Computed values

We ran HSEsol on rubidium trifluorozincate [No. 221] (lattice fixed to that of RbCdF3) and found that its calculated band gap is 5.28 eV.

We ran HSE06@PBE on monoclinic hafnium dioxide (external pressure of 12 GPa) and found that its calculated band gap is 6.45 eV. When HfO2 (monoclinic, P21/c) at ambient pressure is measured, the band gap is 5.7 eV.

We ran LDA on ReSeTe [No. 6] and found that its DOS near EF (about ±0.4 eV) is 0.444 states/eV per atom.

When Sn4Ge4SeTe7 [Cm] is calculated with HSE06@PBE, the calculated band gap is 0.52 eV.

We ran PET-MAD-S 1.6 (machine-learned potential) on ordered In0.5Ga0.5P0.5As0.5 [No. 115] (ε_biax = +1.5% in the (001) plane) and found that its V/N is 24.6 Å3/atom.

We ran MACE-MPA-0 (machine-learned potential) on HfMoN2 [No. 187] (external pressure of 12 GPa) (remark: without LO-TO splitting) and found that its highest optical phonon frequency at Γ is 482 cm^-1.

When Cr3C2N [P-62m] (-0.8% biaxial strain in the (0001) plane) is calculated with PET-MAD-S 1.6 (machine-learned potential), the E_strained − E_unstrained is 1.698 meV/atom and the mean in-plane normal stress in the tension-positive convention is -4.234 GPa.

We ran PBE on Ti4Nb3Al9 [No. 123] and found that its DOS near EF (about ±0.4 eV) is 0.626 states/eV per atom.

We ran PBE on CoPt2NiSi4 [No. 6] and found that its formation energy is -0.62 eV/atom.

When Pt3Ag [No. 221] is calculated with EAM (force field), the G_Hill is 64.89 GPa, the E_VRH is 179.6 GPa, the c11 is 316.7 GPa, the c12 is 228.3 GPa, the c44 is 83.93 GPa and the νH is 0.384.

We ran PET-OMAD-S (machine-learned potential) on ordered Hf0.5Ti0.5Ge [No. 38] (ε_biax = +3% in the (001) plane) and found that its E_strained − E_unstrained is 21.18 meV/atom and its mean in-plane normal stress in the tension-positive convention is 6.319 GPa.

When MnP-type NiSi [Pnma] is calculated with PBE+rVV10L, the DOS near EF (about ±0.2 eV) is 0.257 states/eV per atom.